| formula | space group | method | density of states N(E) averaged over approximately E_F ± 0.4 eV [states/eV per atom] |
|---|---|---|---|
| SrCo2Ga2 | I4/mmm | r2SCAN | 0.537 |